crystal & symmetry & system & theory & remark & result \\
\hline
monoclinic IrCo6 & C2/m & (100) surface plane, 4.1-Å-thick slab & GGA-PBEsol & - & ⟨dNN⟩ 2.374 Å; slab thickness between the outermost nuclei 3.335 Å; closest atom–atom distance 2.340 Å \\
InTe & - & Hg substituting for In in a sheet, 1 in 18 & GGA-PBEsol & doubtful & work function 5.13 eV \\
rhombohedral Mg5Au & R32 & silver incorporated on the gold sublattice, substituted fraction x = 1/4 & GGA-PBEsol & - & substitution energy E_sub 0.76 eV \\
monoclinic TaNbTiVO8 & Cm & - & SevenNet-l3i5 (machine-learned potential) & - & compression modulus 147 GPa \\
SnGe3C4 & - & sheet & SCAN & - & valence band maximum below the vacuum level 4.93 eV \\
SnGe3Si8 & P3m1 & P substituting for Si (site 4 of 8), 1 in 24 & revPBE & doubtful: it includes the strain energy of another functional's geometry & substitution energy E_sub 0.49 eV \\
orthorhombic In3PAsSb & Imm2 & - & r2SCAN meta-GGA & - & a 4.381 Å; b-axis lattice constant 4.382 Å; c lattice constant 18.53 Å; density 5.341 g/cm3; ⟨dNN⟩ 2.651 Å; closest atom–atom distance 2.601 Å \\
trigonal HfGeTi2O8 & P3 & nitrogen incorporated on the oxygen sublattice (next to 1 Hf and 1 Ti), dopant: N, 4.17% & GGA-PBEsol & - & total spin moment per cell 1 Bohr magnetons; maximum local spin moment 0.548 Bohr magnetons \\
SnSi7C8 & Cm & Bi substituting for Si (site 4 of 7), 7.14% Bi & GGA-PBE & - & a 21.65 Å; b-axis lattice constant 3.199 Å; c lattice constant 5.578 Å; average bond length at the dopant site (4 nearest neighbors) 2.210 Å; per-atom volume change ΔV/V0 4.225 % \\
tetragonal PtNi2 & I4/mmm & (110) surface plane, 5.6-Å-thick slab & EAM (force field) & - & surface energy σ 2.37 J/m² \\
tetragonal WNbSi4 & I4_1/amd & (001) surface plane, 16.0-Å-thick slab & GGA-PBE & - & density of electronic states g(E) within roughly 0.2 eV on either side of the Fermi level 0.361 states/eV per atom \\
tetragonal LaIrSi3 & I4mm & (100) surface plane, 8.6-Å-thick slab & RPBE & doubtful: it includes the strain energy of another functional's geometry & surface energy σ 1.10 J/m² \\
rhombohedral Ti2PbBiO6 & R3 & two-dimensional structure, 2-layer stack & GGA-PBE & doubtful & work function 2.70 eV \\
orthorhombic CoNiSi2 & Pmc2_1 & - & GGA-PBE & - & a 3.135 Å; b-axis lattice constant 5.821 Å; c lattice constant 5.239 Å; density 6.038 g/cm3; ⟨dNN⟩ 2.277 Å; closest atom–atom distance 2.262 Å \\
orthorhombic In2AlN3 & Cmc2_1 & (100) surface plane, 10.3-Å-thick slab & GGA-PBE & - & surface energy σ 1.42 J/m² \\
rhombohedral LaNdH6 & R-3m & - & WC & doubtful & density of electronic states g(E) within roughly 0.4 eV on either side of the Fermi level 1.135 states/eV per atom; spin polarization around the Fermi energy 97.86 % \\
orthorhombic BaPbZr2O6 & Amm2 & neutral oxygen monovacancy (3-fold site), 30-atom simulation cell & HSE06@PBE & - & calculated largest energy gap near the Fermi level 2.216 eV; calculated E_gap (HOMO-LUMO) 1.342 eV \\
orthorhombic ordered Ga0.5Al0.5As & Pmn2_1 & (100) surface plane, 4.0-Å-thick slab & HSE06@PBE & - & calculated band gap Eg 2.47 eV \\
cubic Li2AgSn & F-43m & (110) surface plane, 9.3-Å-thick slab & GGA-PBE & - & surface energy σ 0.68 J/m² \\
Ge2SbGaTe5 & P3m1 & Si substituting for Sb, 1 in 4 & vdW-DF2 & - & density of electronic states g(E) within roughly 0.4 eV on either side of the Fermi level 0.344 states/eV per atom \\
trigonal CoCu5 & P-3m1 & - & DFT-LDA & - & density of electronic states g(E) within roughly 0.4 eV on either side of the Fermi level 0.547 states/eV per atom; spin polarization around the Fermi energy -35.01 %; maximum local spin moment 1.271 Bohr magnetons \\
CuZnO2 & - & (110) film, about 8 Å thick ({110} on the underlying tetragonal axes) & r2SCAN meta-GGA & doubtful: the gap is so narrow that the bands may be crossed or inverted & calculated band gap Eg 0.05 eV \\
monoclinic TaSnSe4 & P2/m & - & optB88-vdW & - & density of electronic states g(E) within roughly 0.2 eV on either side of the Fermi level 0.444 states/eV per atom \\
rhombohedral YTiO3 & R3c & - & GGA-PBE & doubtful: the average over energy may be far from the value at the Fermi level itself, and can even change the other way & spin polarization around the Fermi energy 78.40 % \\
CoTa2O6 & P42/mnm & - & HSE06 hybrid DFT & - & magnetic moment 0.33 μ_B/atom \\
tetragonal GaAl2As3 & I-4m2 & (100) surface plane, 4.0-Å-thick slab & GGA-PBE & - & CBM depth below vacuum 3.71 eV \\
trigonal ordered Hf0.5Zr0.5Se2 & P-3m1 & neutral selenium monovacancy (next to 3 Hf), 24-atom simulation cell & DFT-LDA & doubtful: the moment doesn't fit the electron count, so bands are partly filled on this k-mesh & total spin moment per cell 0.648 Bohr magnetons; maximum local spin moment 0.087 Bohr magnetons \\
CsO & Immm & S substituting for O, 1 in 16 & r2SCAN meta-GGA & - & a 4.387 Å; b-axis lattice constant 6.544 Å; c lattice constant 7.642 Å; average distance from the impurity site to its closest neighbour 1.685 Å; per-atom volume change ΔV/V0 3.776 % \\
tetragonal HfSnO4 & P-4m2 & tantalum incorporated on the tin sublattice, substituted fraction x = 1/4 & GGA-PBE & - & calculated E_gap (HOMO-LUMO) 0.000 eV \\
monoclinic ordered BeAl1.5Ga0.5O4 & Pm & germanium incorporated on the aluminum sublattice (site 2 of 3), substituted fraction x = 1/9 & GGA-PBE & - & substitution energy E_sub 5.55 eV \\
orthorhombic Ta2NbSi6 & C222 & - & r2SCAN meta-GGA & doubtful: it includes the strain energy of another functional's geometry & ΔEf -0.47 eV per atom \\
B20 NiSi & P2_13 & (001) surface plane, 6.7-Å-thick slab & GGA-PBEsol & - & surface energy σ 1.11 J/m² \\